DFT results

[rev-vdW-DF2] amorphous SiO₂ with 4.1 OH/nm², band of the antisymmetric C-H stretch of CH3 bonded to O (the lower in wavenumber of 2 such; one mode per cell) at the reacting site after the step O-H* + O-Hf(OMe)3* → (O)2Hf(OMe)2* + MeOH (earlier: Hf(OMe)4 monomer binds at O-H and loses OMe as MeOH), 1.5 nm² cell (remark: one small patch, and a learned potential made the glass; the product may have lower forms): average length of the stretching bonds = 1.109 Å